crystal	method	remark	εs
amorphous Zr62La38 oxide	r2SCAN	a learned potential made the glass	23.1